Calculated properties

An O atom (of a hydroxyl; neighbours Ga at 1.90 Å (which has 4 O), In at 2.30 Å (6 O); H at 0.971 Å; 0.97 Å from the defect) at interstitial H (charge -1; as a hydroxyl; nearest metals Ga at 2.4 Å, In at 2.6 Å, In at 2.6 Å, Zn at 3.0 Å and Ga at 3.2 Å) in a-InGaZnO4 (cooling rate 270 K/ps) was studied in LAK on r2SCAN geometries (remark: such values missed their lab check; a learned potential made the glass; it may ionize in a larger cell; metals trap two of the electrons, and in HSE06 such forms are almost never as stable as charge +1; includes a lasting rearrangement of the glass), where its ¹⁷O QCC (C_Q) equals -6.51 MHz and its EFG asymmetry parameter η equals 0.73. An O atom (bonded to 2 In and 2 Zn; 3.72 Å from the defect) at interstitial H (charge -1; as a hydroxyl; nearest metals Zn at 2.5 Å, In at 2.7 Å, Ga at 2.8 Å, In at 2.8 Å and In at 3.0 Å) in amorphous indium gallium zinc oxide with an atomic ratio of In:Ga:Zn = 1:3:2 was studied in r2SCAN meta-GGA (remark: such values missed their lab check; a learned potential made the glass; metals trap two of the electrons, and in HSE06 such forms are almost never as stable as charge +1; includes a lasting rearrangement of the glass), where its ¹⁷O QCC (C_Q) equals 2.50 MHz and its EFG asymmetry parameter η equals 0.67. Within LAK on r2SCAN geometries, an O atom (of a hydroxyl; neighbours Zn at 1.96 Å (which has 4 O), Zn at 2.03 Å (5 O), Zn at 2.04 Å (4 O); H at 1.031 Å; 1.03 Å from the defect) at interstitial H (charge -1; as a hydroxyl; nearest metals Zn at 2.5 Å, Zn at 2.6 Å, Zn at 2.7 Å, In at 2.8 Å and Zn at 3.0 Å) in amorphous In-Zn-O with In:Zn = 1:1 (remark: such values missed their lab check; a learned potential made the glass; it may ionize in a larger cell; metals trap two of the electrons, and in HSE06 such forms are almost never as stable as charge +1; includes a lasting rearrangement of the glass) is found to have a ¹⁷O QCC (C_Q) of -3.02 MHz and an EFG asymmetry parameter η of 0.42. An O atom (bonded to 2 Ga and 1 Zn; 3.15 Å from the defect) at an O vacancy (charge +2; the missing O was bonded to 2 In and 2 Zn; nearest metals Zn at 2.1 Å, In at 2.4 Å, In at 2.5 Å, Zn at 2.5 Å and In at 3.2 Å) in amorphous indium gallium zinc oxide with an atomic ratio of In:Ga:Zn = 3:1:2 was studied in HSE06 on r2SCAN geometries (remark: such values missed their lab check; a learned potential made the glass), where its ¹⁷O QCC (C_Q) equals 4.37 MHz.